Computed values

| crystal | space group | case | theory | remark | result |
|---|---|---|---|---|---|
| Ca2Ir4Ga3Sn | P-4m2 | neutral missing iridium atom (v_{Ir}) (site 1 of 3), 30-atom supercell | r2SCAN meta-GGA | - | density of states within about 0.4 eV of the Fermi level 0.406 states/eV per atom |
| K2MgC2O6 | R-3m | Ag substituting for Mg, 1 in 4 | SOGGA | doubtful: the moment doesn't fit the electron count, so bands are partly filled on this k-mesh | net spin moment of the cell 0.775 μB; largest spin moment on one atom 0.275 μB |